compound; space group; functional; volume per atom [Å3/atom]
WTiMo2Te8; Pmm2; r2SCAN+rVV10; 26.0